Simulation summary

According to r2SCAN, tetragonal Sr2Ca2AsPBr2 (I4/mmm) (remark: doubtful: it includes the strain energy of another functional's geometry) has an excess enthalpy over a mechanical mixture of P4/mmm SrCaAsBr and P4/mmm SrCaPBr of -0.218 meV/atom.